Calculations on Sc at the symmetric [1-210] tilt grain boundary with (10-11) boundary plane in hcp Ru (substituting for Ru 1.9 Å from the boundary plane, one solute atom per 0.66 nm²) with r²SCAN (remark: this method missed its lab check) yield a segregation energy from a substitutional site in bulk Ru (negative if bound) of -0.10 eV.